First-principles data

Task: estimate the PBEsol+D3 result for the potassium sodium zinc hydride KNa₂ZnH₅ (space group Immm) (-1.5% biaxial strain in the (001) plane).
Answer: energy difference ΔE with respect to the unstrained lattice 1.879 meV atom⁻¹ and mean in-plane stress σ_∥ (positive = tensile) -1.174 GPa

Q: What does GFN1-xTB (tight binding) give for In₃Ga₄P₆As (space group R3m) (+3% biaxial strain in the (0001) plane)?
A: The energy difference ΔE with respect to the unstrained lattice is 16.84 meV atom⁻¹ and the mean in-plane stress σ_∥ (positive = tensile) is 3.624 GPa.

Q: What does PET-OMat-S (machine-learned potential) give for Cd₂HgSeTe₂ (space group Cm) (+1.12% shear strain between [001] and [010])?
A: The energy difference ΔE with respect to the unstrained lattice is 0.271 meV atom⁻¹ and the shear stress is 0.223 GPa.

Task: estimate the SevenNet-l3i5 (machine-learned potential) result for the vanadium gallium germanide V₄GaGe (space group P4/mmm) (-1% biaxial strain in the (001) plane).
Answer: energy difference ΔE with respect to the unstrained lattice 2.069 meV atom⁻¹ and mean in-plane stress σ_∥ (positive = tensile) -2.414 GPa

Q: What does DFT-r2SCAN give for In₂Al₄P₃Sb₃ (space group P3m1) (-3% biaxial strain in the (11-20) plane)?
A: The energy difference ΔE with respect to the unstrained lattice is 19.05 meV atom⁻¹ and the mean in-plane stress σ_∥ (positive = tensile) is -3.856 GPa.

Q: What does PET-OMAD-S (machine-learned potential) give for Ga3AlPAs3 (space group Pmm2) (+1.5% biaxial strain in the (001) plane)?
A: The energy difference ΔE with respect to the unstrained lattice is 3.108 meV atom⁻¹ and the mean in-plane stress σ_∥ (positive = tensile) is 1.470 GPa.

Task: estimate the DFT-r2SCAN result for the cesium lead fluoride CsPb₂F₅ (space group I4/mmm) (+0.8% uniaxial strain along [100]).
Answer: energy difference ΔE with respect to the unstrained lattice 0.285 meV atom⁻¹ and uniaxial stress (tension positive) 0.595 GPa

Task: estimate the mBEEF result for CdZnSnSe4 (space group I-4) (+1% biaxial strain in the (001) plane).
Answer: energy difference ΔE with respect to the unstrained lattice 0.722 meV atom⁻¹ and mean in-plane stress σ_∥ (positive = tensile) 0.543 GPa

Task: estimate the DFT-PBEsol result for In₃GaSbAs₃ (space group Amm2) (+3.6% biaxial strain in the (100) plane).
Answer: energy difference ΔE with respect to the unstrained lattice 23.19 meV atom⁻¹ and mean in-plane stress σ_∥ (positive = tensile) 3.467 GPa

Q: What does PET-OMat-S (machine-learned potential) give for w-InN (+1.5% shear strain between [1-100] and [0001])?
A: The energy difference ΔE with respect to the unstrained lattice is 0.599 meV atom⁻¹ and the shear stress is 0.781 GPa.

Task: estimate the PET-MAD-S 1.6+D3(BJ) (machine-learned potential) result for NaRa₂O₆Br (space group Fm3̄m) (-1.5% biaxial strain in the (001) plane).
Answer: energy difference ΔE with respect to the unstrained lattice 3.199 meV atom⁻¹ and mean in-plane stress σ_∥ (positive = tensile) -2.428 GPa

Q: What does DFT-PBEsol give for KNbO3 (space group P4mm) (+2% uniaxial strain along [001], other dimensions held)?
A: The energy difference ΔE with respect to the unstrained lattice is 2.102 meV atom⁻¹ and the uniaxial stress (tension positive) is 2.404 GPa.

Q: What does PET-MAD-S 1.6 (machine-learned potential) give for the copper niobium antimonide CuNb₂Sb₃ (space group P4̄m2) (-0.75% uniaxial strain along [001])?
A: The energy difference ΔE with respect to the unstrained lattice is 0.525 meV atom⁻¹ and the uniaxial stress (tension positive) is -1.152 GPa.

Task: estimate the SCAN+rVV10 result for AcHgO₆I (space group P312) (+3% biaxial strain in the (0001) plane).
Answer: energy difference ΔE with respect to the unstrained lattice 17.87 meV atom⁻¹ and mean in-plane stress σ_∥ (positive = tensile) 6.175 GPa

Q: What does DFT-r2SCAN give for LiNbO3-type ZnSnO₃ (space group R3c) (+3% biaxial strain in the (11-20) plane)?
A: The energy difference ΔE with respect to the unstrained lattice is 18.27 meV atom⁻¹ and the mean in-plane stress σ_∥ (positive = tensile) is 8.328 GPa.

Q: What does DFT-r2SCAN give for Ba₃Sc₂Cu₂O₅S₂ (space group I4/mmm) (-0.75% uniaxial strain along [001])?
A: The energy difference ΔE with respect to the unstrained lattice is 0.226 meV atom⁻¹ and the uniaxial stress (tension positive) is -0.576 GPa.

Task: estimate the MACE-MPA-0 (machine-learned potential) result for TiNb₂Mo₃ intermetallic (space group Cmm2) (+2.4% biaxial strain in the (100) plane).
Answer: energy difference ΔE with respect to the unstrained lattice 20.72 meV atom⁻¹ and mean in-plane stress σ_∥ (positive = tensile) 7.975 GPa

Q: What does SevenNet-l3i5 (machine-learned potential) give for the gallium sulfide GaS (space group Pnnm) (-1% uniaxial strain along [100])?
A: The energy difference ΔE with respect to the unstrained lattice is 0.107 meV atom⁻¹ and the uniaxial stress (tension positive) is -0.167 GPa.

Task: estimate the DFT (LDA) result for ordered Mg₀.₇₅Zn₀.₂₅O (space group Cmmm) (-1% biaxial strain in the (001) plane).
Answer: energy difference ΔE with respect to the unstrained lattice 2.287 meV atom⁻¹ and mean in-plane stress σ_∥ (positive = tensile) -3.992 GPa

Task: estimate the PET-MAD-S 1.6+D3(BJ) (machine-learned potential) result for Al₅C₃N (space group P6₃mc) (+2% biaxial strain in the (0001) plane).
Answer: energy difference ΔE with respect to the unstrained lattice 11.06 meV atom⁻¹ and mean in-plane stress σ_∥ (positive = tensile) 7.696 GPa

Q: What does PET-MAD-S 1.6 (machine-learned potential) give for Li2Ba2ZrS5 (space group C2/m) (-1% biaxial strain in the (001) plane)?
A: The energy difference ΔE with respect to the unstrained lattice is 1.613 meV atom⁻¹ and the mean in-plane stress σ_∥ (positive = tensile) is -1.081 GPa.

Task: estimate the DFT-r2SCAN result for the indium gallium aluminum nitride InGaAlN₃ (space group P3m1) (-1% biaxial strain in the (11-20) plane).
Answer: energy difference ΔE with respect to the unstrained lattice 3.142 meV atom⁻¹ and mean in-plane stress σ_∥ (positive = tensile) -3.787 GPa

Task: estimate the PET-OMAD-S (machine-learned potential) result for ordered Mg₀.₅Zn₀.₅O (space group R3m) (-1% biaxial strain in the (0001) plane).
Answer: energy difference ΔE with respect to the unstrained lattice 1.810 meV atom⁻¹ and mean in-plane stress σ_∥ (positive = tensile) -2.465 GPa

Q: What does Tersoff (force field) give for Si3Ge7 (space group R3m) (+1% biaxial strain in the (0001) plane)?
A: The energy difference ΔE with respect to the unstrained lattice is 2.598 meV atom⁻¹ and the mean in-plane stress σ_∥ (positive = tensile) is 1.881 GPa.

Task: estimate the DFT-PBEsol result for ZnSiN₂ (space group R3̄m) (+1.5% uniaxial strain along [0001]).
Answer: energy difference ΔE with respect to the unstrained lattice 2.522 meV atom⁻¹ and uniaxial stress (tension positive) 6.913 GPa

Task: estimate the r²SCAN+D3(BJ) result for P (space group Amm2) (-1% biaxial strain in the (001) plane).
Answer: energy difference ΔE with respect to the unstrained lattice 1.669 meV atom⁻¹ and mean in-plane stress σ_∥ (positive = tensile) -1.238 GPa

Q: What does WC give for zinc blende MgSe (space group F4̄3m) (+2.4% shear strain between [001] and [110])?
A: The energy difference ΔE with respect to the unstrained lattice is 1.034 meV atom⁻¹ and the shear stress is 0.528 GPa.

Q: What does r²SCAN+D3(BJ) give for InS (space group R-3m) (+1.5% shear strain between [11-20] and [0001])?
A: The energy difference ΔE with respect to the unstrained lattice is 0.195 meV atom⁻¹ and the shear stress is 0.157 GPa.

Task: estimate the DFT-r2SCAN result for delafossite ScCuO₂ (space group R3̄m) (-1.6% uniaxial strain along [1-100]).
Answer: energy difference ΔE with respect to the unstrained lattice 1.917 meV atom⁻¹ and uniaxial stress (tension positive) -3.018 GPa

Q: What does BEEF-vdW give for Ti₃Si₄C₇ (space group R3m) (-1% biaxial strain in the (10-10) plane)?
A: The energy difference ΔE with respect to the unstrained lattice is 3.061 meV atom⁻¹ and the mean in-plane stress σ_∥ (positive = tensile) is -4.179 GPa.

Q: What does DFT-PBEsol give for MgLa₂SiO₆ (space group I4/m) (-2.4% biaxial strain in the (001) plane)?
A: The energy difference ΔE with respect to the unstrained lattice is 15.03 meV atom⁻¹ and the mean in-plane stress σ_∥ (positive = tensile) is -9.585 GPa.

Task: estimate the DFT-PBEsol result for the sodium silver antimonide Na₃Ag₃Sb₂ (space group R3̄m) (-1% uniaxial strain along [0001]).
Answer: energy difference ΔE with respect to the unstrained lattice 0.342 meV atom⁻¹ and uniaxial stress (tension positive) -0.442 GPa